formula  system  theory  remark  zero-point correction to the reaction energy (to the separated products) [eV]
NiAl(110) with 1.1 F per nm² on its terrace  etch step *Ni + *F → NiF(g) (the Ni is an adatom, and takes F from the terrace), 0.92 nm² surface cell  r2SCAN+rVV10  another form of the site takes a further ligand with no barrier; the open-shell product is less sure  -0.03